the reaction Ru(EtCp)2* → Ru(EtCp)* + (EtCp)* on Ru(0001) precovered with 1.3 (EtCp) per nm², 1.59 nm² cell by optB88-vdW//rev-vdW-DF2 (remark: the same calculation in rev-vdW-DF2 missed its lab check on clean surfaces' barriers; DFT didn't follow the whole path) -> transition-state energy relative to the adsorbed reactant 1.49 eV, TS energy vs. gas-phase reactant 0.22 eV
the reaction SiHCH3* → CH3* + SiH* on Mo(110) by RPBE//rev-vdW-DF2 -> transition-state energy relative to the adsorbed reactant 1.27 eV